First-principles data

Within harmonic transition-state theory on RPBE//rev-vdW-DF2, dissociation of adsorbed HBr into Br* and H* on Mo(110) at a Br precoverage of 6.2 nm⁻² (surface cell area 1.12 nm²) (remark: the saddle is mainly another motion than the bond's breaking; the reactant is unbound in this method, so this means little) is found to have a log10 of the forward rate constant in s⁻¹ at 200 °C of 13.0, a log10 of the forward rate constant in s⁻¹ at 300 °C of 13.1 and a log10 of the forward rate constant in s⁻¹ at 400 °C of 13.1.
Within rev-vdW-DF2, the reaction Al(CH3)3F* + TaF4* → Al(CH3)2F* + Ta(CH3)F4* on the Al-terminated Al3Ta(110) surface (remark: this method puts whole depositions too far uphill) is found to have a reaction energy E_rxn, non-interacting separate adsorbates of -0.38 eV.
the decomposition of surface-bound CHCCHC to surface-bound CCHCC and hydrogen adatom on Co(0001) was studied in rev-vdW-DF2, where its TS C···H distance (bond cleavage) equals 1.69 Å, its modulus of the imaginary harmonic frequency of the transition structure on a rigid slab equals 843 cm⁻¹, its net Bader charge on the adsorbate in the activated complex equals -1.20 e and its zero-point vibrational energy correction to the forward reaction barrier equals -0.15 eV.
A Zn atom (bonded to 5 O; 3.58 Å from the defect) at an O vacancy (charge 0; the missing O was bonded to 4 In; nearest metals In at 1.9 Å, In at 2.1 Å, In at 2.2 Å, In at 2.4 Å and Zn at 3.5 Å) in amorphous In-Zn-O with In:Zn = 1:1 was studied in r²SCAN (remark: such values missed their lab check; a learned potential made the glass; it may ionize in a larger cell), where its C_Q(⁶⁷Zn) equals -11.9 MHz and its electric-field-gradient (EFG) asymmetry η equals 0.34.